Crystal; Symmetry; System; Theory; Remark; Result; experiment
GaSb; -; sheet; HSE03; doubtful: this k-mesh is coarse for a metal; E_vac − EF 5.35 eV; -
rhombohedral Sb2Se2Te; R-3m; +2% (0001) biaxial strain, out-of-plane dimension fixed; r2SCAN+rVV10; -; lowest ω_opt(Γ) (< 0 if imaginary) 27.69 cm^-1; -
La2Mn2SnO9; C2/m; -; DFT (r2SCAN); -; largest local magnetic moment (spin contribution) 2.980 μB; -
trigonal Zn4Mg2SSe5; P3m1; biaxial ε∥ = +0.8%, (0001) plane; DFT (LDA); -; atomic volume 23.1 Å³ per atom; -
tetragonal Ru4WNbTa2; P4mm; -; rSCAN; -; calculated bandgap 0.00 eV; -
trigonal GaIn3Se3S; P3m1; biaxial ε∥ = -4.5%, (0001) plane; PET-OMat-S+D3(BJ) (machine-learned potential); -; "E(ε) − E(0) 33.07 meV/atom; average in-plane stress (tensile positive) -4.636 GPa"; -
monoclinic WHfO5; Pm; shear strain of +3.6% between the [010] and [001] directions; GLLB-SC; -; calculated bandgap 3.34 eV; -
cubic Ga3Ti; Pm-3m; with the lattice vectors of ScGa3; DFT (r2SCAN); -; "DOS within ~0.2 eV of EF 0.570 states/eV per atom; mean Fermi speed 5.612 10⁵ m/s"; -
trigonal SrSi2; P-3m1; -; MACE-MPA-0 (machine-learned potential); -; B0 65 GPa; SrSi2 (SrSi2 type, P4332): bulk modulus 50.3 GPa
trigonal Sn3S5Se; P3m1; biaxial ε∥ = -1.5%, (0001) plane; PBE+D3(BJ); -; atomic volume 22.6 Å³ per atom; -
orthorhombic W3NbTa2; Cmmm; -; DFT (r2SCAN); -; DOS within ~0.2 eV of EF 0.737 states/eV per atom; -
orthorhombic SnBeCTe; I212121; pressure: 4.5 GPa; TPSS; doubtful; DOS within ~0.2 eV of EF 0.140 states/eV per atom; -
tetragonal Ga5CoSc; P4/mmm; with the lattice vectors of YCoGa5; WC; -; DOS within ~0.2 eV of EF 0.335 states/eV per atom; -
cubic BaCl2; Fm-3m; +1% uniaxial strain along [001]; DFT (PBEsol); -; εs 7.5; unstrained BaCl2 (Pnma): static permittivity 9.81 (298 K)
hexagonal NiMnP; P-62m; -; DFT (LDA); -; "DOS within ~0.2 eV of EF 0.681 states/eV per atom; spin polarisation of the electronic states near the Fermi level -44.22 %; largest local magnetic moment (spin contribution) 2.678 μB"; -
orthorhombic WTiHf2Si4; Pmmm; pressure: 12 GPa; MACE-MPA-0 (machine-learned potential); -; atomic volume 14.8 Å³ per atom; -